DFT results

| Compound | Space group | Case | lab value | Method | Remark | Result |
|---|---|---|---|---|---|---|
| FrCs3Br4 | Cmmm, no. 65 | (010) in-plane biaxial strain of -2.25%, no out-of-plane cell relaxation | - | r2SCAN+D3(BJ)-ATM | - | strain energy 6.014 meV atom⁻¹; mean in-plane normal stress in the tension-positive convention -0.946 GPa |
| HP-Bi2O3 | P31c | +0.8% biaxial strain in the (10-10) plane | unstrained Bi2O3 (α (bismite), P21/c): density 9.371 g/cm³ (298 K, X-ray density) | r2SCAN meta-GGA | - | unit-cell edge length c 6.136 angstrom; density ρ 9.520 g/cm^3; average nearest-neighbor distance 2.120 angstrom; minimum first-shell distance around Bi 2.113 angstrom; longest Bi bond length in the first coordination shell 2.433 angstrom; strain perpendicular to the (10-10) plane -0.307 % |
| SrBe2PAs | I4mm, no. 107 | - | - | PET-OMAD-S (machine-learned potential) | - | stiffness matrix element C44 23.43 GPa; ν_VRH 0.306; longitudinal wave speed c_L in a polycrystal 5.322 km/s; aggregate shear-wave velocity V_S 2.814 km/s; θ_D from the mean sound velocity 363.3 K |
| LaLu3S4TeSe | P1 | - | - | r2SCAN+D4+SOC | - | cell volume per atom 28.5 Å^3/atom |
| MoHf2S6 | R-3 | - | - | rVV10 | - | stiffness matrix element C13 14.48 GPa; stiffness matrix element C33 47.77 GPa; stiffness matrix element C44 12.43 GPa; largest on-site spin moment 1.387 Bohr magnetons; ν_VRH 0.239 |
| KIF2 | P6_3/mmc, no. 194 | - | - | DFT-LDA | without LO-TO splitting | maximum zone-center phonon frequency (no LO-TO splitting) 484 cm^-1 |
| ordered Ta2.5Nb0.5Si | P-4m2, no. 115 | - | - | r2SCAN+D3(BJ)-ATM+SOC | - | DOS near E_F (about ±0.4 eV) 0.879 states/eV per atom |
| In3GaP3Sb | R3m, no. 160 | - | - | r2SCAN meta-GGA | - | density ρ 4.929 g/cm^3; average nearest-neighbor distance 2.518 angstrom; lattice parameter along the a axis 4.218 angstrom; unit-cell edge length c 41.25 angstrom; average distance from the P site to its 4 nearest neighbors 2.554 angstrom |
| SrIn2Se4 | I422, no. 97 | - | - | rMS-RPBEl | - | ΔE_f -0.94 eV atom⁻¹ |
| Ge2Sn2S3Se | R3m | +3.38% shear strain between [1-100] and [0001] | - | rev-vdW-DF2 | - | strain energy 2.340 meV atom⁻¹; tangential stress 0.948 GPa |
| KNaGe2H6 | Pm, no. 6 | - | - | PET-MAD-S 1.6 (machine-learned potential) | doubtful: it relaxed to a cell whose proportions differ from the given one's by over 8% | aggregate shear-wave velocity V_S 1.437 km/s; θ_D from the mean sound velocity 186.2 K |
| InGa6N5As2 | R3m, no. 160 | - | - | optB86b-vdW | - | DOS near E_F (about ±0.4 eV) 0.114 states/eV per atom |